First-principles data

According to r²SCAN, Pd8AgBi2 (Immm) has a partial DOS of Pd 4d states at EF per eV and Pd atom of 0.32, a partial DOS of Ag 4d states at EF per eV and Ag atom of 0.088, a partial DOS of Bi 6s states at EF per eV and Bi atom of 0.096 and a partial DOS of Bi 6p states at EF per eV and Bi atom of 0.44.
At the r²SCAN level, intermetallic RhIrGa2 (P4/mmm, No. 123) shows a partial DOS of Rh 4d states at EF per eV and Rh atom of 0.73, a partial DOS of Ir 5d states at EF per eV and Ir atom of 0.45, a partial DOS of Ga 4s states at EF per eV and Ga atom of 0.073 and a partial DOS of Ga 4p states at EF per eV and Ga atom of 0.14.
According to r²SCAN, Ni3GeAs (Pmmn) has a partial DOS of Ni 3d states at EF per eV and Ni atom of 0.58, a partial DOS of Ge 4s states at EF per eV and Ge atom of 0.043, a partial DOS of Ge 4p states at EF per eV and Ge atom of 0.24, a partial DOS of As 4s states at EF per eV and As atom of 0.071 and a partial DOS of As 4p states at EF per eV and As atom of 0.36.
At the r²SCAN level, intermetallic SmCuSn (P6_3mc, No. 186) shows a partial DOS of Sm 5d states at EF per eV and Sm atom of 0.24, a partial DOS of Cu 3d states at EF per eV and Cu atom of 0.038, a partial DOS of Sn 5s states at EF per eV and Sn atom of 0.002 and a partial DOS of Sn 5p states at EF per eV and Sn atom of 0.074.
According to r2SCAN+rVV10, ZnAuTe2 (I-42d) has a partial DOS of Zn 3d states at EF per eV and Zn atom of 0.023, a partial DOS of Au 5d states at EF per eV and Au atom of 0.50, a partial DOS of Te 5s states at EF per eV and Te atom of 0.010 and a partial DOS of Te 5p states at EF per eV and Te atom of 0.96.
According to r²SCAN, Li2PtGa (F-43m) has a partial DOS of Pt 5d states at EF per eV and Pt atom of 0.30, a partial DOS of Ga 4s states at EF per eV and Ga atom of 0.064 and a partial DOS of Ga 4p states at EF per eV and Ga atom of 0.70.
According to r²SCAN, lanthanum palladium indium antimonide (La2Pd4InSb3) (P-4m2, No. 115) has a partial DOS of Sb 5p states at EF per eV and Sb atom of 0.34.
At the r²SCAN level, nickel copper germanide (Ni5CuGe2) (Pbam, No. 55) shows a partial DOS of Ni 3d states at EF per eV and Ni atom of 0.47, a partial DOS of Cu 3d states at EF per eV and Cu atom of 0.14, a partial DOS of Ge 4s states at EF per eV and Ge atom of 0.011 and a partial DOS of Ge 4p states at EF per eV and Ge atom of 0.32.
According to r²SCAN, intermetallic Ti2IrPt (P4/mmm, No. 123) has a partial DOS of Ti 3d states at EF per eV and Ti atom of 1.09, a partial DOS of Ir 5d states at EF per eV and Ir atom of 0.21 and a partial DOS of Pt 5d states at EF per eV and Pt atom of 0.25.
According to r²SCAN, cobalt palladium selenide (CoPdSe4) (P2_1/c, No. 14) has a partial DOS of Co 3d states at EF per eV and Co atom of 0.45, a partial DOS of Pd 4d states at EF per eV and Pd atom of 0.68 and a partial DOS of Se 4p states at EF per eV and Se atom of 0.36.
At the r²SCAN level, lanthanum indium sulfide (La4In5S13) (Pbam, No. 55) shows a partial DOS of La 5d states at EF per eV and La atom of 0.15, a partial DOS of La 4f states at EF per eV and La atom of 0.036, a partial DOS of In 5s states at EF per eV and In atom of 0.18, a partial DOS of In 5p states at EF per eV and In atom of 0.034 and a partial DOS of S 3p states at EF per eV and S atom of 0.048.
At the r2SCAN+rVV10 level, barium strontium antimonide (BaSrSb) (F-43m, No. 216) shows a partial DOS of Ba 5d states at EF per eV and Ba atom of 0.69, a partial DOS of Sr 4d states at EF per eV and Sr atom of 0.58, a partial DOS of Sb 5s states at EF per eV and Sb atom of 0.030 and a partial DOS of Sb 5p states at EF per eV and Sb atom of 0.068.
At the r²SCAN level, yttrium chromium carbide (YCr2C2) (Fddd, No. 70) shows a partial DOS of Y 4d states at EF per eV and Y atom of 0.28, a partial DOS of Cr 3d states at EF per eV and Cr atom of 0.67 and a partial DOS of C 2p states at EF per eV and C atom of 0.072.
According to r²SCAN, intermetallic Ni4PdPt3 (P4mm, No. 99) has a partial DOS of Ni 3d states at EF per eV and Ni atom of 1.10, a partial DOS of Pd 4d states at EF per eV and Pd atom of 0.55 and a partial DOS of Pt 5d states at EF per eV and Pt atom of 0.56.
According to r²SCAN, Mn2ZrAl (Fm-3m) has a partial DOS of Mn 3d states at EF per eV and Mn atom of 0.76, a partial DOS of Zr 4d states at EF per eV and Zr atom of 0.85 and a partial DOS of Al 3p states at EF per eV and Al atom of 0.36.
According to r²SCAN, niobium indium silicide (Nb12In3Si) (Pmmm, No. 47) has a partial DOS of Nb 4d states at EF per eV and Nb atom of 1.50, a partial DOS of In 5s states at EF per eV and In atom of 0.036, a partial DOS of In 5p states at EF per eV and In atom of 0.46 and a partial DOS of Si 3p states at EF per eV and Si atom of 0.35.
According to r²SCAN, intermetallic Sc4Zr5 (I4/mmm, No. 139) has a partial DOS of Sc 3d states at EF per eV and Sc atom of 1.02 and a partial DOS of Zr 4d states at EF per eV and Zr atom of 1.26.
At the r²SCAN level, intermetallic Sr5RhAg2 (C2/c, No. 15) shows a partial DOS of Sr 4d states at EF per eV and Sr atom of 0.56, a partial DOS of Rh 4d states at EF per eV and Rh atom of 0.19 and a partial DOS of Ag 4d states at EF per eV and Ag atom of 0.018.
According to r2SCAN+rVV10, rubidium palladium gold oxide (Rb5PdAuO2) (P4/mmm, No. 123) has a partial DOS of Pd 4d states at EF per eV and Pd atom of 1.62, a partial DOS of Au 5d states at EF per eV and Au atom of 0.001 and a partial DOS of O 2p states at EF per eV and O atom of 0.87.
According to r²SCAN, Mg5Sn2 (Ibam) has a partial DOS of Sn 5s states at EF per eV and Sn atom of 0.061 and a partial DOS of Sn 5p states at EF per eV and Sn atom of 0.23.
At the r²SCAN level, Ir4Ce2GeSi3 (P-4m2, No. 115) shows a partial DOS of Ce 5d states at EF per eV and Ce atom of 0.43, a partial DOS of Ce 4f states at EF per eV and Ce atom of 1.71, a partial DOS of Ir 5d states at EF per eV and Ir atom of 0.25, a partial DOS of Ge 4s states at EF per eV and Ge atom of 0.020, a partial DOS of Ge 4p states at EF per eV and Ge atom of 0.27 and a partial DOS of Si 3p states at EF per eV and Si atom of 0.21.
At the r²SCAN level, intermetallic Mg2PdAu (Fm-3m, No. 225) shows a partial DOS of Pd 4d states at EF per eV and Pd atom of 0.16 and a partial DOS of Au 5d states at EF per eV and Au atom of 0.053.
At the r2SCAN+rVV10 level, lanthanum tin antimonide (La2SnSb) (Cmcm, No. 63) shows a partial DOS of La 5d states at EF per eV and La atom of 0.68, a partial DOS of La 4f states at EF per eV and La atom of 0.043, a partial DOS of Sn 5s states at EF per eV and Sn atom of 0.004, a partial DOS of Sn 5p states at EF per eV and Sn atom of 0.41, a partial DOS of Sb 5s states at EF per eV and Sb atom of 0.001 and a partial DOS of Sb 5p states at EF per eV and Sb atom of 0.058.
At the r²SCAN level, intermetallic Ti2Zn (Cmcm, No. 63) shows a partial DOS of Ti 3d states at EF per eV and Ti atom of 0.94 and a partial DOS of Zn 3d states at EF per eV and Zn atom of 0.018.
At the r²SCAN level, Ir4La2As3P (P-4m2, No. 115) shows a partial DOS of La 5d states at EF per eV and La atom of 0.47, a partial DOS of La 4f states at EF per eV and La atom of 0.10, a partial DOS of Ir 5d states at EF per eV and Ir atom of 0.37, a partial DOS of As 4s states at EF per eV and As atom of 0.034, a partial DOS of As 4p states at EF per eV and As atom of 0.25 and a partial DOS of P 3p states at EF per eV and P atom of 0.19.
According to r²SCAN, intermetallic Co3Pt2 (Fdd2, No. 43) has a partial DOS of Co 3d states at EF per eV and Co atom of 0.94 and a partial DOS of Pt 5d states at EF per eV and Pt atom of 0.30.
At the r²SCAN level, molybdenum manganese gallium carbide (Mo2Mn4Ga3C3) (C2/c, No. 15) shows a partial DOS of Mo 4d states at EF per eV and Mo atom of 0.79, a partial DOS of Mn 3d states at EF per eV and Mn atom of 0.47, a partial DOS of Ga 4s states at EF per eV and Ga atom of 0.026, a partial DOS of Ga 4p states at EF per eV and Ga atom of 0.15 and a partial DOS of C 2p states at EF per eV and C atom of 0.083.
At the r²SCAN level, intermetallic Ti2Ta6W (P-3m1, No. 164) shows a partial DOS of Ti 3d states at EF per eV and Ti atom of 1.32, a partial DOS of Ta 5d states at EF per eV and Ta atom of 0.91 and a partial DOS of W 5d states at EF per eV and W atom of 0.62.
According to r²SCAN, vanadium nickel phosphide (VNiP) (P-62m, No. 189) has a partial DOS of V 3d states at EF per eV and V atom of 1.44, a partial DOS of Ni 3d states at EF per eV and Ni atom of 0.49 and a partial DOS of P 3p states at EF per eV and P atom of 0.15.
At the r²SCAN level, RuLaBN (P4/nmm, No. 129) shows a partial DOS of La 5d states at EF per eV and La atom of 0.24, a partial DOS of La 4f states at EF per eV and La atom of 0.037, a partial DOS of Ru 4d states at EF per eV and Ru atom of 1.06, a partial DOS of B 2p states at EF per eV and B atom of 0.18 and a partial DOS of N 2p states at EF per eV and N atom of 0.069.
At the r²SCAN level, intermetallic TiPdZn (P6_3/mmc, No. 194) shows a partial DOS of Ti 3d states at EF per eV and Ti atom of 0.92, a partial DOS of Pd 4d states at EF per eV and Pd atom of 0.17 and a partial DOS of Zn 3d states at EF per eV and Zn atom of 0.008.
At the r²SCAN level, intermetallic LaNi2Ga5 (Immm, No. 71) shows a partial DOS of La 5d states at EF per eV and La atom of 0.40, a partial DOS of La 4f states at EF per eV and La atom of 0.11, a partial DOS of Ni 3d states at EF per eV and Ni atom of 0.35, a partial DOS of Ga 4s states at EF per eV and Ga atom of 0.036 and a partial DOS of Ga 4p states at EF per eV and Ga atom of 0.21.